Computed values

| Crystal | Case | Functional | Remark | Trap energy E_T − E_V for the +4/+2 transition, with respect to the a-In₂O₃ valence band [eV] |
|---|---|---|---|---|
| O-vacancy defect with NH added, near the a-HfO₂/a-In₂O₃ heterointerface | 0.6 Å into the amorphous In2O3 from interface 1 | TASK | one site in one model; the glass itself may hold the carrier; the passivant doesn't stay bonded at the defect; includes a wider rearrangement of the stack; the same calculation in HSE06 missed its lab check | 0.39 |